DFT results

* O vacancy with added N near the amorphous HfO$_2$/amorphous SiO$_2$ interface, 0.3 Å into the amorphous HfO2 from interface 1: HSE06 (remark: one site in one model; a lower structure may be missing; not checked against measurements) reaction energy of passivation with N$_2$ as the atomic reservoir, E$_F$ at midgap of amorphous HfO$_2$ (negative if exothermic) -0.38 eV, reaction energy of passivation by NH$_3$ with release of 3/2 H$_2$, Fermi level at midgap of amorphous HfO$_2$ (negative = exothermic) 0.74 eV
* dissociation of adsorbed AlH(CH$_3$)$_2$ into adsorbed Al(CH$_3$)$_2$ and H on PF$_3$-precovered Al/Ir-terminated IrAl(110) (2.9 PF$_3$/nm²), 1.02 nm² cell: optB88-vdW//rev-vdW-DF2 (remark: the same calculation in rev-vdW-DF2 missed its lab check on clean surfaces' barriers; a bond is so stretched that an adsorbate may be little more than its pieces; no saddle, as the path falls straight to the products) ΔE$_{max}$ of the proposed path vs. adsorbed reactant 0.14 eV, maximum of the proposed path's energy profile (separately adsorbed products set to zero) 0.28 eV
* hydrolysis of the Si–O bond in the SiO$_2$ cluster model Si(OH)$_2$F-OSi(OH)$_3$ by H2O in aqueous solution, 6 further explicit waters, in pure water, associative path: LC-ωPBE-D3(BJ)/SMD//B3LYP-D4 (remark: this method missed its lab check; the change with temperature is unreliable) lg(k/s⁻¹) per bond from Eyring theory in pure H2O at 80 °C 5.0, lg(k/s⁻¹) per bond from Eyring theory in pure H2O at 160 °C 4.3
* aqueous oxidation of the Ge-Ge bond of Ge(OGeH3)2(GeH3)-GeH3 (a cluster model of germanium under its native oxide) by HO2⁻, 3 further explicit waters, etchant at 1 mol/L, multistep oxidation: PBE0-D3(BJ)/SMD//B3LYP-D4 (remark: this method missed its lab check; ωB97M-V's barriers for Ge and SiGe are far above those from measured etch rates) ΔG‡ at 25 °C (maximum rise in G from the reactants or any prior minimum) 62.6 kJ mol⁻¹, common logarithm of the transition-state theory (TST) rate per bond per second in 1 molar etchant at 25 °C 1.8
* HfZrO$_4$ (No. 7), (Al$_{Hf}$–Ga$_{Hf}$) defect complex, polar orthorhombic phase, Hf and Zr in alternate (001) planes, charge -1, spin 1/2, about C1 symmetry, nucleus: Zr with 7 O at 2.02 to 2.31 Å, 2.22 Å from the atom with the most spin: DD-PBE0 on HSE06 geometries (remark: this charge is never the stable one) spin density integrated over the atom's Voronoi cell -0.007 electrons
* the aqueous cleavage of the Ge-O bond of Ge(SiH3)3-OH (a cluster model of SiGe) by HF2⁻, 3 further explicit waters, etchant at 1 mol/L, associative path: ωB97M-V/SMD//B3LYP-D4 (remark: this method missed its lab check) reactant-complex free energy at 25 °C, referenced to the free reactants 19.9 kJ mol⁻¹, ΔG(separated reactants → TS1) for Ge-F formation with 2 H transfers at 25 °C 46.2 kJ mol⁻¹, Gibbs free energy change for forming the intermediate adduct from the separated reactants at 25 °C 18.5 kJ mol⁻¹, Gibbs energy ΔG of the post-reactive complex relative to the reactants at infinite separation (25 °C) -5.7 kJ mol⁻¹
* 4H-SiC, (Ti$_{Si}$–O$_{i}$) defect complex, 4H polytype, charge +1, Cs symmetry: RPBE at r²SCAN's lattice O–C bond length at the defect 1.379 Å
* amorphous phase of In-Ga-Zn-O with 1:1:2 cation stoichiometry, H atom (neighbours Ga at 1.69 Å (which has 4 O), Zn at 1.72 Å (2 O); nearest O at 2.44 and 2.51 Å) at an O vacancy with one H 2.4 Å away (charge -1; as H on metal; the missing O was bonded to 1 In, 1 Ga and 2 Zn; the metals nearest to the vacant site are Zn at 1.5 Å, Zn at 1.6 Å, In at 2.0 Å, Ga at 3.0 Å and Ga at 3.6 Å): HSE06 on r²SCAN geometries (remark: such values missed their lab check, which had only other elements; a learned potential made the glass; it may ionize in a larger cell; metals trap two of the electrons, and in HSE06 such forms are almost never as stable as charge +1; includes a lasting rearrangement of the glass) C_Q(²H) 0.072 MHz, quadrupole asymmetry parameter η 0.22
* amorphous InGaZnO4 of low density (5.24 g/cm³), O atom (bonded to 2 In and 1 Zn; 2.79 Å from the defect) at an O vacancy with one H 3.1 Å away (charge -1; as H on metal; the missing O was bonded to 1 In, 2 Ga and 1 Zn; the metals nearest to the vacant site are Zn at 1.6 Å, In at 2.0 Å, Ga at 2.3 Å, In at 3.2 Å and Ga at 3.4 Å): r2SCAN (remark: not checked against measurements; a learned potential made the glass; it may ionize in a larger cell; metals trap two of the electrons, and in HSE06 such forms are almost never as stable as charge +1; without the cell's charged background, about 0.2 eV higher per unit of positive charge; with the core hole its sign may differ) initial-state chemical shift of the O 1s binding energy from its mean in the defect-free film -0.45 eV, initial-state chemical shift of the O 1s XPS binding energy from the same atom's defect-free value -0.18 eV
* adjacent substitutional cobalt (on the molybdenum site) and oxygen (on the sulfur site) in free-standing monolayer 2H-MoS$_2$: HSE06 (remark: such sites, shapes and spins missed their lab check) Q$_B$(Co) at q = 0 0.96 e, nearest-neighbor distance of the O atom (to Mo) in the 0 charge state 1.98 Å, Q$_B$(O) at q = 0 -1.07 e, total spin magnetisation (q = -1) 4 Bohr magnetons, nearest-neighbor distance of the Co atom (to O) in the -1 charge state 2.15 Å, Q$_B$(Co) at q = -1 1.00 e
* Ge, (Al$_{Ge}$–Bi$_{Ge}$) defect complex, in its lowest form at each charge: HSE06 lowest principal elastic dipole moment at charge 0 (positive sign: defect expands the lattice) 7.5 eV, median of the three elastic dipole tensor eigenvalues for the defect with charge 0 (positive when the crystal tends to expand) 8.1 eV, P$_1$ in the 0 charge state (elastic dipole principal values ordered P$_1$ ≥ P$_2$ ≥ P$_3$, positive for dilatation of the crystal) 8.1 eV
* amorphous Si$_2$N$_2$O with 1.7 × 10¹⁴ NH$_2$/cm², 3.4 × 10¹⁴ OH/cm² and 3.4 × 10¹⁴ NH/cm², etch step (*N)(*O)2Si(NH2) + HF(g) + NH3(g) → (*N)(*O)2SiF + NH3(g) + NH3(g) (HF replacing NH2, with NH3 as the proton's relay), at the Si that starts bonded to O at 1.63, O at 1.64, N at 1.71 and N at 1.72 Å, whose 1.71 Å bond breaks, 1.18 nm² cell: r²SCAN+rVV10 (remark: a proton is already shared or passed in the adsorbed state; one patch of a glass that a learned potential made; one site of one small amorphous model; other bonds change too; the surface is metastable, as it has a lower form) change in zero-point energy on co-adsorption of the two molecules before they react 0.24 eV
* amorphous phase of In-Ga-Zn-O with 5:1:3 cation stoichiometry, O atom (bonded to 3 In and 1 Zn; 2.98 Å from the defect) at an O vacancy (charge +2; the missing O was bonded to 2 In and 2 Zn; nearest metals In at 2.1 Å, Zn at 2.4 Å, In at 2.6 Å, Zn at 2.8 Å and Zn at 2.8 Å): r2SCAN (remark: such values missed their lab check; a learned potential made the glass; includes a lasting rearrangement of the glass) electric quadrupole coupling constant C_Q of the O-17 nucleus -1.82 MHz, quadrupole asymmetry parameter η 0.51
* wz-AlN with a cation-site Y concentration of 8.33%, (0001) film at -2% biaxial strain, one quasi-random Al44Y4N48 cell, uniform polarization reversal through the layered hexagonal structure: HSE06 on r²SCAN+rVV10 geometries (remark: not checked against measurements) transition-state energy for polarization switching, relative to the initial polar state 558.3 meV per formula unit
* I atom adsorbed on Rh(111) precovered with 1.9 methylcyclopentadienyl (MeCp) groups per nm², 1.57 nm² cell: rev-vdW-DF2 net Bader charge of the adsorbate -0.13 e, work-function difference between the surface with and without the adsorbate 0.00 eV, top harmonic vibrational frequency of the adsorbed species 116 cm⁻¹
* ZnSe (F-43m) with Cu on 6.25% of the Zn sites (1.4×10²¹ cm⁻³), periodic array of neutral dopants, at the undoped r2SCAN lattice, no spin-orbit coupling: HSE06 on r²SCAN geometries (remark: not checked against measurements) E$_V$ − E$_F$ 0.115 eV, conduction band edge energy measured from the Fermi level 2.317 eV
* reaction CO* → C* + O* on Si/Ti-terminated C54-TiSi2(131) (axes a < b < c): rev-vdW-DF2 (remark: this method missed its lab check) activation energy from the adsorbed reactant 0.98 eV, transition-state level on the energy profile, with the gas-phase reactant as zero -0.88 eV
* α-cristobalite SiO2(101) with 4.9 single silanols per nm², band of the Si-O stretch of OH bonded to Si (the lower in wavenumber of 2 such; one mode per cell) at the reacting site after the step O-H* + Hf(MeCp)2Me(OMe) → O-Hf(MeCp)2(OMe)* + CH4, 1.6 nm² cell: r²SCAN+rVV10 (remark: the product may have lower forms) average length of the stretching bonds 1.621 Å, Cartesian force constant of the bonded pair projected onto the bond axis 27.1 eV/Å², relative contribution of the named vibration to the band 79 %
* Rh_W in W(110) (site depth 2.2 Å): r²SCAN+rVV10 on rescaled rev-vdW-DF2 geometries (remark: the same calculation in rev-vdW-DF2 missed its lab check on pure metals) substitution energy of Rh for W relative to bulk Rh and bulk W 0.94 eV, segregation energy relative to the equivalent site 4.4 Å below the surface (negative if this site is favored) -0.02 eV
* zinc-blende GaAs (F-43m), N on As's site next to interstitial H, net spin 0 μB at charge +1 and 1 μB at charge 0: r2SCAN configuration coordinate displacement ΔQ for the +1/0 transition 3.91 amu^½ Å, largest atomic displacement between the +1 and 0 charge states 0.43 Å
* non-crystalline In-Ga oxide of metal composition In:Ga = 1:2, Ga atom (bonded to 5 O at 1.84 to 2.10 Å), defect-free, quenched sample 4: r²SCAN with semicore states (remark: such values missed their lab check; a learned potential made the glass) ⁷¹Ga quadrupolar coupling constant C_Q 17.8 MHz
* a 6-layer stack of WS2 in AbA CaC BcB CaC AbA BcB stacking, sites lettered from the bottom, anions in capitals: r²SCAN+rVV10 lattice constant (fixed at the monolayer value) 3.173 Å, electrostatic potential step Δφ across the slab (vacuum above minus below) -55.2 mV, 2D electric polarization along the upward surface normal -0.489 pC/m
* reaction [Fe(C$_3$H$_2$O$_4$)(H$_2$O)$_4$] + C$_3$H$_2$O$_4$²⁻ ⇌ [Fe(C$_3$H$_2$O$_4$)$_2$(H$_2$O)$_2$]²⁻ + 2 H$_2$O in aqueous solution, ligand, in any protonation state: malonate: ωB97M-V/SMD//B3LYP-D4 with no outer waters (remark: this method missed its lab check; the method's mean absolute error on like measurements is 9.3 log units) log10 of the stability constant at 25 °C 10.3, standard free energy of reaction (ΔG°_r, 25 °C) -58.6 kJ mol⁻¹
* wurtzite AlN (P63mc), Sb on N's site, net spin 1 μB at charge +1 and 0 μB at charge 0: DD-r²SCAN (remark: such values missed their lab check) vertical photoluminescence energy for electron capture at charge +1 3.37 eV, vertical photoionization energy for electron emission from charge state 0 4.94 eV, E$_{em}$ for hole capture at q = 0 (vertical, if radiative) 1.71 eV, vertical photoionization energy for hole emission from charge state +1 3.28 eV